Simulation summary

crystal & theory & remark & result \\
\hline
vanadium on Mo's site in free-standing monolayer 2H-MoTe2 & rev-vdW-DF2 & a lower bound, as the guest's own compounds aren't counted; not checked against measurements & E$_{form}$ of the neutral defect, Mo-rich, V reference: bcc bulk 0.12 eV; E$_{form}$ of the neutral defect, Te-rich, V reference: bcc bulk -0.41 eV \\
atom of iodine bound to the Si termination of HfSi(210) (axes chosen so that b < c < a) & RPBE//rev-vdW-DF2 & the same calculation in rev-vdW-DF2 missed its lab check & binding energy to the surface (negative if bound) -2.48 eV; formation energy relative to HI(g) and H$_{2}$(g) -1.44 eV \\